Calculated properties

1. α-Al2O3, vacancy on the oxygen sublattice neighboring a substitutional yttrium impurity at the aluminum site, net magnetization 0 μB (q = +2), 1 μB (q = +1), metastable geometry for q = +2: DFT (r2SCAN) (remark: such energies were too low in their lab check) vertical emission energy for radiative electron capture at charge state +2 3.33 eV, optical ionization energy (vertical) for electron detrapping from charge +1 6.03 eV, vertical emission energy for recombination of a valence band hole with the defect in charge state +1 1.12 eV, Franck-Condon photoionization energy for hole release from charge +2 3.82 eV
2. Si, substitutional bismuth atom neighboring a substitutional bismuth atom, total magnetic moment 0 μB for q = +2 and 1 μB for q = +1: HISS (remark: one charge is never the lowest (negative U); the pair isn't bound at some charges; such values missed their lab check) vertical emission energy for radiative electron capture at charge state +2 0.33 eV, optical ionization energy (vertical) for electron detrapping from charge +1 0.35 eV, vertical emission energy for recombination of a valence band hole with the defect in charge state +1 1.06 eV, Franck-Condon photoionization energy for hole release from charge +2 1.09 eV
3. monoclinic HfO2 (P21/c), hydrogen in an interstitial position neighboring a vacancy on the oxygen sublattice, O site with Hf coordination number 4 and average bond distance 2.20 Å, supercell moment 1 μB for charge 0, 0 μB for charge -1, metastable atomic arrangement for charge 0: DFT (r2SCAN) (remark: one charge is never the lowest (negative U); the host also self-traps holes; such energies were too low in their lab check) vertical emission energy for recombination of a valence band hole with the defect in charge state -1 2.52 eV
4. wurtzite GaN (P63mc), Fe on Ga's site next to a vacancy of N, net spin 4 μB at charge +2 and 5 μB at charge +1: HISS (remark: such values missed their lab check) vertical emission energy for radiative electron capture at charge state +2 1.58 eV, optical ionization energy (vertical) for electron detrapping from charge +1 3.85 eV, vertical emission energy for recombination of a valence band hole with the defect in charge state +1 0.21 eV, Franck-Condon photoionization energy for hole release from charge +2 2.48 eV
5. m-ZrO2, substitutional platinum impurity at the zirconium site, net magnetization 1 μB (q = -1), 0 μB (q = -2), metastable geometry for q = -1: HISS (remark: one charge is never the lowest (negative U); such values missed their lab check) vertical emission energy for radiative electron capture at charge state -1 2.14 eV, optical ionization energy (vertical) for electron detrapping from charge -2 4.35 eV
6. 4H-SiC, substitutional magnesium impurity at the silicon site neighboring a substitutional boron impurity at the carbon site, cubic-like C and Si lattice sites, q = +1: m_tot = 2 μ_B, q = 0: m_tot = 1 μ_B, metastable geometry used for q = 0: hybrid DFT (HSE06) (remark: one charge is never the lowest (negative U); such energies were too low in their lab check) vertical emission energy for radiative electron capture at charge state +1 0.45 eV, optical ionization energy (vertical) for electron detrapping from charge 0 1.17 eV, vertical emission energy for recombination of a valence band hole with the defect in charge state 0 1.97 eV, Franck-Condon photoionization energy for hole release from charge +1 2.69 eV
7. beta-Ga2O3 (C2/m), Hf on Ga's site next to a vacancy of Ga, on the Ga site with 4 O neighbours at a mean 1.84 Å and the Ga site with 4 O neighbours at a mean 1.84 Å, net spin 1 μB at charge -1 and 0 μB at charge -2, in a metastable form at charge -1: DD-r²SCAN (remark: it has rearranged away from the named sites; one charge is never the lowest (negative U); such values missed their lab check) vertical emission energy for radiative electron capture at charge state -1 1.79 eV, optical ionization energy (vertical) for electron detrapping from charge -2 4.61 eV
8. ZnSe, substitutional tin impurity at the zinc site, total magnetic moment 1 μB for q = +1 and 0 μB for q = 0: HISS (remark: such values missed their lab check) vertical emission energy for radiative electron capture at charge state +1 0.64 eV, optical ionization energy (vertical) for electron detrapping from charge 0 1.57 eV, vertical emission energy for recombination of a valence band hole with the defect in charge state 0 1.29 eV, Franck-Condon photoionization energy for hole release from charge +1 2.23 eV
9. HfZrO4 (Pc), vacancy on the oxygen sublattice neighboring a substitutional silicon impurity at the hafnium site, O position, neighbour shell 2 Hf + 1 Zr averaging 2.11 Å, spin moment 0 μB at q = 0, 1 μB at q = -1, metastable at q = 0: DD-r²SCAN (remark: the host also self-traps holes; such values missed their lab check) vertical emission energy for recombination of a valence band hole with the defect in charge state -1 3.91 eV, Franck-Condon photoionization energy for hole release from charge 0 6.11 eV
10. bixbyite In2O3 (Ia-3), Ga on In's site next to a vacancy of In, on the In site with 6 O neighbours at a mean 2.19 Å and the In site with 6 O neighbours at a mean 2.19 Å, net spin 1 μB at charge 0 and 0 μB at charge -1: HISS (remark: the host also self-traps holes; such values missed their lab check) vertical emission energy for recombination of a valence band hole with the defect in charge state -1 1.09 eV
11. alpha-quartz SiO2 (P3221), C on Si's site next to a vacancy of O, net spin 1 μB at charge +1 and 0 μB at charge 0, in a metastable form at charge 0: hybrid DFT (HSE06) (remark: one charge is never the lowest (negative U); such energies were too low in their lab check) vertical emission energy for radiative electron capture at charge state +1 1.54 eV, Franck-Condon photoionization energy for hole release from charge +1 6.28 eV
12. 2H-WSe2 (P63/mmc), substitutional titanium impurity at the tungsten site, total magnetic moment 0 μB for q = 0 and 1 μB for q = -1: hybrid DFT (HSE06) (remark: the spin is unsure; such energies were too low in their lab check) vertical emission energy for radiative electron capture at charge state 0 1.26 eV, optical ionization energy (vertical) for electron detrapping from charge -1 1.30 eV, vertical emission energy for recombination of a valence band hole with the defect in charge state -1 0.14 eV, Franck-Condon photoionization energy for hole release from charge 0 0.18 eV